At the PBEsol on rescaled r2SCAN geometries level, the Cu_Mo–S_Mo defect pair in cubic Mo in Im-3m, #229 (108-site supercell, 4.59 Å apart, on lattice sites 4.46 Å apart, sharing 2 host neighbours) (remark: the same calculation in r2SCAN missed its lab check on indium's pairs in Cu and Ag; may not be converged with the k-mesh) shows a pair binding energy (positive when binding is favorable) of 0.007 eV.

At the r2SCAN level, interstitial N paired with Mn substituting for Ru in hexagonal Ru in P6$_3$/mmc, #194 (96-site supercell, 3.35 Å apart, sharing 3 host neighbours, N beside 6 Ru) (remark: not checked against measurements; the functionals find different magnetic states) shows a pair binding energy (positive when binding is favorable) of 0.135 eV.